Calculated properties

[PBEsol] F diffusion along the Σ3 (112)[1-10] symmetric tilt grain boundary in fcc Ir (remark: the same calculation in r2SCAN missed its lab check): energy of substitutional F relative to the lowest-energy F configuration there = 0.00 eV, relative energy of the substitutional F–vacancy pair on Ir sites, referenced to the most stable F state there = 1.36 eV, E(F_i) − E(most stable F state there) = 1.12 eV
[PBEsol] F hopping along the Rh/TiN coincidence interface (Rh(111) ∥ TiN(111), N-terminated), matched at 16:13 surface cells, rotated by 13.9°, TiN strained by -0.4% and -0.4% (remark: the same calculation in r2SCAN missed its lab check; an idealized interface): energy of substitutional F relative to the lowest-energy F configuration there = 0.00 eV, relative energy of the substitutional F–vacancy pair on Rh sites, referenced to the most stable F state there = 0.28 eV
[RPBE] F diffusion along the Σ7 (321)[-111] symmetric tilt grain boundary in bcc Mo (remark: the same calculation in r2SCAN missed its lab check): energy of substitutional F relative to the lowest-energy F configuration there = 0.76 eV, E(F_i) − E(most stable F state there) = 0.00 eV